Computed values

compound & symmetry & theory & remark & formation enthalpy [eV/atom] \\
\hline
LaGe2 & I4/mmm & vdW-DF-cx & doubtful: it includes the strain energy of another functional's geometry & -0.5 \\
Lu$_{4}$MnGe$_{8}$ & Pmm2, No. 25 & PBE & - & -0.5 \\